DFT results

Ti₂AgAl₃ (R3̄m)
functional: DFT (r2SCAN)
unscreened plasma energy of free electrons: 3.28 eV
least unscreened plasma energy over polarisations: 3.12 eV
lowest plasmon: 16.84 eV
plasmonic quality −ε1/ε2 at 633 nm: 0.08
sunlight absorbed by an opaque piece: 45 %
daylight through a 10 nm film: 27 %

Mg₂PdAu (P4/mmm)
functional: DFT (r2SCAN)
unscreened plasma energy of free electrons: 7.87 eV
lowest plasmon: 13.68 eV
plasmonic quality −ε1/ε2 at 633 nm: 1.7
sunlight absorbed by an opaque piece: 18 %
daylight through a 10 nm film: 33 %
width of hyperbolic range: 0.00 eV

CaRh₃GeSi (P6̄m2)
functional: DFT (r2SCAN)
unscreened plasma energy of free electrons: 5.11 eV
least unscreened plasma energy over polarisations: 3.01 eV
lowest plasmon: 17.79 eV
plasmonic quality −ε1/ε2 at 633 nm: 0.23
sunlight absorbed by an opaque piece: 38 %
daylight through a 10 nm film: 29 %

BaRh₄Ge₆ (I4̄2m)
functional: DFT (r2SCAN)
unscreened plasma energy of free electrons: 2.65 eV
least unscreened plasma energy over polarisations: 1.13 eV
lowest plasmon: 16.64 eV
sunlight absorbed by an opaque piece: 50 %
daylight through a 10 nm film: 18 %
width of hyperbolic range: 0.00 eV

LaScZn (P4/nmm)
functional: DFT (r2SCAN)
unscreened plasma energy of free electrons: 2.58 eV
least unscreened plasma energy over polarisations: 2.49 eV
lowest plasmon: 5.95 eV
plasmonic quality −ε1/ε2 at 633 nm: 0.14
sunlight absorbed by an opaque piece: 41 %
daylight through a 10 nm film: 22 %

Ag₂Au₄Zn₉ (P3̄m1)
functional: DFT (r2SCAN)
unscreened plasma energy of free electrons: 7.18 eV
least unscreened plasma energy over polarisations: 5.09 eV
lowest plasmon: 11.12 eV
plasmonic quality −ε1/ε2 at 633 nm: 0.81
sunlight absorbed by an opaque piece: 24 %
daylight through a 10 nm film: 18 %

CaNiRuGe₂ (I4̄m2)
functional: DFT (r2SCAN)
unscreened plasma energy of free electrons: 4.05 eV
least unscreened plasma energy over polarisations: 3.74 eV
lowest plasmon: 16.19 eV
sunlight absorbed by an opaque piece: 48 %
daylight through a 10 nm film: 35 %
width of hyperbolic range: 0.00 eV

GdPo (P6̄m2)
functional: r2SCAN+rVV10
unscreened plasma energy of free electrons: 1.44 eV
least unscreened plasma energy over polarisations: 1.34 eV
lowest plasmon: 14.20 eV
interband onset: 0.65 eV
sunlight absorbed by an opaque piece: 64 %
daylight through a 10 nm film: 42 %

In2TaF8 (P-1)
functional: r2SCAN+rVV10
unscreened plasma energy of free electrons: 1.95 eV
least unscreened plasma energy over polarisations: 0.57 eV
lowest plasmon: 1.11 eV
interband onset: 1.17 eV
width of clear window above plasmon: 0.06 eV
sunlight absorbed by an opaque piece: 83 %

Pd₄Cu₅ (Immm)
functional: DFT (r2SCAN)
unscreened plasma energy of free electrons: 6.11 eV
least unscreened plasma energy over polarisations: 5.81 eV
plasmonic quality −ε1/ε2 at 633 nm: 0.60
sunlight absorbed by an opaque piece: 32 %
daylight through a 10 nm film: 29 %
width of hyperbolic range: 0.00 eV

UNiSb₂ (P4/nmm)
functional: DFT (r2SCAN)
unscreened plasma energy of free electrons: 2.93 eV
least unscreened plasma energy over polarisations: 1.58 eV
lowest plasmon: 15.84 eV
plasmonic quality −ε1/ε2 at 633 nm: 0.18
sunlight absorbed by an opaque piece: 44 %
daylight through a 10 nm film: 33 %

Rh₂CuIn (Fm3̄m)
functional: DFT (r2SCAN)
unscreened plasma energy of free electrons: 6.04 eV
plasmonic quality −ε1/ε2 at 633 nm: 0.11
sunlight absorbed by an opaque piece: 39 %
daylight through a 10 nm film: 25 %
mean interband ε2 from 800 to 2500 nm: 21